Calculated properties

Calculations on butanal adsorbed on α-cristobalite SiO2(101) with 4.9 single silanols per nm² (coverage 0.61 per nm², intact) with HSE06-D3//r2SCAN+rVV10 (remark: the same calculation in r2SCAN+rVV10 missed its lab check; at best metastable, as a reacted form is lower in r2SCAN+rVV10) yield an E_ads (negative for stable adsorption) of -0.89 eV. Calculations on WCl6 adsorbed on bare Si(100), with buckled dimers (p(2×2)) (coverage 0.85 per nm², intact) with rev-vdW-DF2//r2SCAN+rVV10 (remark: the same calculation in r2SCAN+rVV10 missed its lab check; partly dissociated, with a bond stretched by over 18%; at best metastable, as a reacted form is lower in r2SCAN+rVV10) yield an E_ads (negative for stable adsorption) of -2.72 eV. Calculations on EtSH adsorbed on hydroxylated monoclinic HfO2(-111), with 2.3 terminal OH, 2.3 bridging OH and 2.3 H2O per nm² (coverage 0.76 per nm², intact) with RPA@PBEsol//r2SCAN+rVV10 (remark: not checked against measurements) yield an E_ads (negative for stable adsorption) of -0.74 eV.